Simulation summary

Crystal  System  Method  Remark  Change in adsorbate binding energy from the clean surface (positive = weakened, negative = strengthened) [eV]
CH2CH2OH adsorbed on Mo(110) precovered with 1.1 PhMe per nm²  1.75 nm² cell  r2SCAN+rVV10//rev-vdW-DF2  the same calculation in rev-vdW-DF2 missed its lab check on clean surfaces; the clean surface was searched harder than the layer; the clean surface's cell may differ in width  0.16
adsorbed SiH2I2 on CoSi(100) (mixed Co/Si termination, CO precoverage 3.4 nm⁻²)  lateral cell area: 1.17 nm²  optB88-vdW//rev-vdW-DF2  the same calculation in rev-vdW-DF2 missed its lab check on clean surfaces; an adsorbed state may be short-lived; an adsorbate has partly split; it may split as it lands  0.05
Ru(chd) adsorbed on Ru(10-15) precovered with 11.8 O per nm²  1.35 nm² cell, chd: 1,3-cyclohexadiene  optB88-vdW//rev-vdW-DF2  the same calculation in rev-vdW-DF2 missed its lab check on clean surfaces; the layer rearranges into a higher form than its reference, and a lower one may exist; the search may have missed a lower arrangement of the layer; it binds differently on the clean surface  1.26
IrCl(CO)3 on Cl-precovered Ir(111) (6.8 Cl/nm²)  lateral cell area: 1.03 nm²  r2SCAN+rVV10//rev-vdW-DF2  the same calculation in rev-vdW-DF2 missed its lab check on clean surfaces; it may split as it lands  1.91
H* on Rh(211) precovered with 2.2 hfac/nm²  1.78 nm² cell, hfac: hexafluoroacetylacetonate  RPBE//rev-vdW-DF2  the same calculation in rev-vdW-DF2 missed its lab check on clean surfaces; the layer rearranges into a lower form than its reference; the search may have missed a lower arrangement of the layer; the clean surface's cell may differ in width  0.15